hexagonal ErAl3C3 in P6_3/mmc | DFT (r2SCAN) (remark: 4f levels left out) | ΔE_hull 0.0 meV/atom | crystal density 5.48 g/cm³
orthorhombic C10H8Br2CdN2 in Pban | r2SCAN+rVV10 | ΔE_hull 190 meV/atom | atomisation energy per atom 4.91 eV atom⁻¹ | crystal density 2.51 g/cm³